At the DFT (LDA) level, wurtzite-structure Al0.75Sc0.25N with 8.33% of its cation sites occupied by Ga (stress-free, one quasi-random Al32Sc12Ga4N48 cell, uniform polarization reversal through the layered hexagonal structure) (remark: the same calculation in r2SCAN+rVV10 missed its lab check; real films switch at far lower fields) shows a theoretical intrinsic coercivity from the steepest slope of the polarization-reversal path, forward of 15.1 MV/cm and an E_c (intrinsic, max. path slope, backward) of 14.4 MV/cm.
According to rev-vdW-DF2, the elementary step CCHCHC* → CHCHC* + C* on Al-terminated θ-phase CuAl2(001) has a d(C–C) at the saddle point for the bond being cleaved of 2.19 angstrom, an abs(ν_imag) at the TS, rigid slab of 309 cm⁻¹, a net atomic Bader charges summed over the adsorbate in the transition state of -4.60 e and a zero-point vibrational energy correction to the forward reaction barrier of -0.07 eV.
At the DD-r2SCAN level, Re on Si's site in β-Si3N4 [P63/m] (net spin 0 μB at charge -1 and 1 μB at charge -2, in a metastable form at charge -2) (remark: one charge is never the lowest (negative U); such values missed their lab check) shows a vertical emission energy for radiative electron capture at charge state -1 of 0.56 eV, a vertical electron photoionization energy of the defect in charge state -2 of 2.42 eV, an E_em^vert (h⁺ capture, initial q = -2) of 4.54 eV and a vertical photoionization energy for hole emission from charge state -1 of 6.39 eV.
At the r2SCAN + SOC level, cubic HgTl [Pm-3m] (r2SCAN structure) shows an average Fermi velocity of 11.7 ×10⁵ m/s.
At the r2SCAN+rVV10 level, the reaction P (adatom) + As (top layer) → P (top layer) + As (adatom) (an adatom's exchange into the top layer) on clean (110) surface of InAs (1.57 nm² cell) shows an E_ZPE(TS) − E_ZPE(initial state) of 0.00 eV and a zero-point correction to ΔE_rxn of 0.00 eV.
According to ωB97X-D3(BJ), an intermediate in the gas-phase ligand-exchange reaction MoF6 + AlCl3 → MoClF5 + AlCl2F (singlet, with both the old and the new bonds) has an entropy change from the isolated reactants at 298 K and 1 bar of -158.7 J/(mol K) and a Σq_Hirshfeld (atoms of reactant 1) of 0.07 e.
According to HISS, Ag on Ge's site in diamond-cubic Ge [Fd-3m] (net spin 2 μB at charge -1 and 1 μB at charge -2) (remark: the spin is unsure; this method missed its lab check) has a double acceptor level (-/2-) above E_v of 0.68 eV and a double acceptor level (-/2-) below E_c of 0.39 eV. When Ge (Fd-3m) is measured, the defect level below the conduction band is 0.28 eV (for Ag, acceptor, second of three levels) and the defect level below the conduction band is 0.144 eV (for Ag, acceptor, 2-/3-, substitutional, not corrected for capture barrier, DLTS).
According to a collision-limit estimate on CCSD(T)//PBE0-D3(BJ), the gas-phase reaction RhCp(CO)(SMe2) → RhCp(SMe2) + CO (remark: not checked against measurements; a ground state's spin is unsure) has a log10 of the upper limit to the high-pressure-limit rate constant (s⁻¹) at 200 °C of -6.9, a log10 of the upper limit to the high-pressure-limit rate constant (s⁻¹) at 300 °C of -2.3 and a log10 of the upper limit to the high-pressure-limit rate constant (s⁻¹) at 400 °C of 0.9.
According to DD-PBE0 on HSE06 geometries, Fe on Zn's site in wurtzite ZnO [P63mc] (charge +1, spin 5/2, about C3v symmetry, nucleus: Zn with 4 O at 1.95 to 2.03 Å, 3.26 Å from the atom with the most spin, mean of 9 alike) has an eQV_zz/h (⁶⁷Zn) of 11.1 MHz and a net spin within the atom's Voronoi cell of 0.005 electrons.
At the DFT-r2SCAN level, the polar Pca2₁ phase of ZrO2 with 6.25 cat.% Al and compensating vacancies on 1.56% of O sites (stress-free, one quasi-random Zr30Al2O63 cell, uniform polarization reversal with the polar and spacer layers swapping roles) (remark: the same calculation in r2SCAN+rVV10 missed its lab check; real films switch at far lower fields) shows a theoretical intrinsic coercivity from the steepest slope of the polarization-reversal path, forward of 4.6 MV/cm and an E_c (intrinsic, max. path slope, backward) of 2.0 MV/cm.
According to RPBE//r2SCAN+rVV10, the reaction BH3(g) → BH2* + H* (dissociative adsorption) at the two atoms of one dimer (bare Si and bare Si) on clean 2×1 surface of pseudomorphic Si0.5Ge0.5(001) with the Si in-plane lattice parameter (in-plane strain −2.0%) (2.36 nm² cell) (remark: r2SCAN+rVV10 missed its lab check on barriers; one random arrangement of the alloy) has an E_a from the adsorbed state of 0.10 eV, a ΔE_TS with reactants at infinite separation as reference of -1.44 eV and a reverse barrier of 0.05 eV.
According to rev-vdW-DF2, the CH3NH2* fragmentation step giving CH3* + NH2* on an Ni(111) slab (remark: not checked against measurements) has an energy change of the surface reaction, each species adsorbed on its own of -0.03 eV.
According to r2SCAN+rVV10, tetragonal (P42/nmc) Hf0.5Zr0.5O2:Ba with Ba at a cation-site fraction of 6.25% and compensating V_O at an O-site fraction of 3.12% (clamped to the polar phase's (111) plane at +2% biaxial strain, in its own lowest orientation, one quasi-random Hf15Zr15Ba2O62 cell) (remark: the tetragonal cell is distorted, and is tetragonal only on average) has an O effective coordination number of 3.2 and a d_mean(O), bond length of 2.149 angstrom.
According to PBEsol + Boltzmann transport, hexagonal Cu3Sn [P6_3/mmc] (remark: the same calculation in r2SCAN missed its lab check) has a phonon-limited electrical resistivity along a at 295 K of 7.31 μΩ·cm, an electron-phonon resistivity at 295 K along [001] of 6.12 μΩ·cm and a ρ_ph,avg at 295 K (average over directions) of 6.86 μΩ·cm.
At the LDA on PBEsol geometries level, anti-site disordering in cubic Al3Li [Pm-3m] (long-range order parameter 0.74, where 1 is ordered and 0 random) shows a g(E_F), electronic density of states per atom at the Fermi level of 0.35 states/(eV atom) and an E − E_perfect per atom of 0.022 eV per atom.
At the DFT-r2SCAN level, monoclinic CoGe [C2/m] (r2SCAN structure, axes b < c < a) shows an average Fermi velocity of 4.81 ×10⁵ m/s.